Computed values

decomposition of surface-bound PtF2 to surface-bound PtF and fluorine adatom on Pt(111) by rev-vdW-DF2 => breaking Pt-F bond distance at the TS 2.04 Å, absolute value of the transition-state imaginary frequency, frozen slab 31 cm⁻¹, net Bader charge of the adsorbate at the transition state -0.35 e, ΔZPE‡ (forward) -0.03 eV